First-principles data

| crystal | symmetry | system | theory | result |
|---|---|---|---|---|
| Ba2AgInO4 | P4/mmm | (102) slab | r²SCAN | γ_surf 0.9 J/m2 |
| CrVW2O8 | C2/m | - | r2SCAN+U | maximum magnetic moment on an individual atom 2.48 μ_B; magnetic polarization J 0.63 T; energetic preference for ferromagnetism over the lowest-lying alternative ordering 6 meV per magnetic atom |
| Cu2SiSeS2 | Imm2 | - | HSE06 | computed VBM–CBM gap 1.3 eV |
| Sc3Sn | P63/mmc | - | r²SCAN | ρ 4.62 g/cm³; signed distance to the hull of all other phases (positive above) -8 meV atom⁻¹; crystal binding energy relative to isolated atoms 4.33 eV per atom; DOS at the Fermi level 0.48 per eV per atom |
| Ta2Ni3Ga | P63/mmc | (20-23) slab | r²SCAN | γ_surf 2.6 J/m2 |
| Ni5Al6 | Immm | - | r²SCAN | ΔE_f -0.6 eV per atom |
| chalcopyrite CdSnAs2 | I-42d | (102) surface | r²SCAN | γ_surf 0.6 J/m2 |
| MnFe3Al | P21/c | (021) slab | r²SCAN | γ_surf 2.1 J/m2 |